DFT results

HISS run on Sn2NbS4Se2 [No. 12], two-dimensional structure, 3 ML finished: density of states within about 0.2 eV of the Fermi level = 0.140 states/eV per atom
LDA run on (001) Ni2TiHf2 surface [No. 71], t_film = 12.6 Å (remark: doubtful: it includes the strain energy of another functional's geometry) finished: surface energy = 2.3 J/m²
rVV10 run on MoW2TaS8 [No. 1], neutral V_{S} (site 6 of 8), periodic cell with 24 atoms (remark: doubtful: the average over energy may be far from the value at the Fermi level itself, and can even change the other way) finished: density of states within about 0.4 eV of the Fermi level = 0.174 states/eV per atom
PBEsol run on Fe2CoNi4 [I4/mmm], (110) surface, 7.0 Å film finished: calculated band gap = 0.0 eV
PBEsol run on NiLaO3 [No. 74], Mg_{Ni}, substituted fraction x = 1/8 (remark: doubtful: two programs disagree under PBEsol) finished: net spin moment of the cell = 0.957 μB
BEEF-vdW run on FeIn7Se8 [No. 156], close dopant pair finished: net spin moment of the cell = 7.999 μB, largest spin moment on one atom = 3.283 μB
PBEsol run on SnTi2Hf2S10, Cl_{S} (next to 1 Sn and 2 Ti) in a sheet, substituted fraction x = 1/30 finished: substitution energy = -1.1 eV
PBEsol run on (010) Ni2CoMoSi5 surface [No. 44], t_film = 7.6 Å finished: work function = 4.6 eV
MACE-MPA-0 (machine-learned potential) run on Ti2As [No. 157], Nb_{Ti} (12-fold site), substituted fraction x = 1/18 finished: substitution energy = 0.5 eV
HSE06 run on (110) CoKRb2H6 surface [No. 225], t_film = 5.9 Å finished: electron affinity = 1.2 eV
r2SCAN+SOC run on (001) PtMoTi3 surface [No. 63], t_film = 8.8 Å (remark: doubtful: it includes the strain energy of another functional's geometry) finished: surface energy = 2.3 J/m²
r2SCAN+rVV10 run on Mg2La3In [P4/mmm], (110) surface, 8.3 Å film finished: density of states within about 0.2 eV of the Fermi level = 1.143 states/eV per atom
PET-OMat-S (machine-learned potential) run on IrRhCo2 [I-4m2], neutral Ir vacancy, 36-atom cell, from the pure elements finished: formation energy = 2.0 eV
PBEsol run on (001) VYbO3 surface [No. 62], t_film = 10.3 Å finished: surface energy = 1.4 J/m²
B3LYP run on PtIrBaO6 [No. 149] finished: calculated widest gap near the Fermi level = 1.473 eV, calculated gap between filled and empty levels = 1.473 eV, largest spin moment on one atom = 1.234 μB
mBEEF run on (110) AlRuCrHf surface [No. 216], t_film = 15.4 Å finished: largest spin moment on one atom = 3.564 μB
r2SCAN+SOC run on Pt4Sr2Si3 [No. 5], neutral He_{i}, periodic cell with 36 atoms finished: density of states within about 0.4 eV of the Fermi level = 0.471 states/eV per atom
r2SCAN+rVV10 run on (010) CrLaS3 surface [No. 62], t_film = 5.7 Å (remark: doubtful: it includes the strain energy of another functional's geometry) finished: surface energy = 1.2 J/m²
PBEsol run on CdZnMgS2Se [No. 9] finished: electron effective mass = 0.17 electron masses
HISS run on VSe2, Cl_{Se} in a sheet, substituted fraction x = 1/24 finished: calculated widest gap near the Fermi level = 1.177 eV, calculated gap between filled and empty levels = 1.177 eV, net spin moment of the cell = 13 μB, largest spin moment on one atom = 1.596 μB
HSE06+D3 run on TiHf2S5Se [No. 8], two-dimensional structure, 2 ML finished: calculated band gap = 1.3 eV
PBEsol run on MgHf12Al3 [P4/mmm], neutral Al-on-Hf antisite (site 2 of 5), 32-atom cell finished: density of states within about 0.4 eV of the Fermi level = 0.785 states/eV per atom
LDA+U run on PbTiCaO5 [No. 2] (remark: doubtful: it includes the strain energy of another functional's geometry) finished: energy of mixing from CaTi2O5 and CaPb2O5 in the P-1 structure = 12.90 meV/atom
vdW-DF-C09 run on TiV3 [Cmcm], (001) surface, 6.3 Å film finished: work function = 4.2 eV